Formula, Case, Method, Remark, Result
"loss of one Cl atom from adsorbed RhCl₂ to the Rh(211) surface, leaving RhCl* and Cl*, at a chlorine precoverage of 3.7 atoms per nm²", A = 1.07 nm², rev-vdW-DF2, -, breaking Rh-Cl bond distance at the TS 3.23 Å; TS imaginary mode frequency with a frozen slab (absolute value) 42 cm-1; net adsorbate charge at the transition state from Bader analysis -0.58 e; E_ZPE(TS) − E_ZPE(IS) -0.01 eV
surface reaction RhCl(CO)₂(ads) + SiH₃(ads) → Rh(CO)₂(ads) + SiH₃Cl(ads) on the Si-terminated (011) surface of MnP-type RhSi (lattice parameters b < a < c), -, rev-vdW-DF2, further bonds break past the saddle, breaking Rh-Cl bond distance at the TS 2.51 Å; Cl···Si distance in the TS geometry (bond making) 2.86 Å; TS imaginary mode frequency with a frozen slab (absolute value) 82 cm-1; net adsorbate charge at the transition state from Bader analysis -0.42 e; E_ZPE(TS) − E_ZPE(IS) -0.03 eV
decomposition of chemisorbed or physisorbed RhCl(CO) to surface-bound Rh(CO) and Cl on Al/Rh-terminated RhAl(110), -, rev-vdW-DF2, -, breaking Rh-Cl bond distance at the TS 2.99 Å; TS imaginary mode frequency with a frozen slab (absolute value) 79 cm-1; net adsorbate charge at the transition state from Bader analysis -1.54 e; E_ZPE(TS) − E_ZPE(IS) -0.02 eV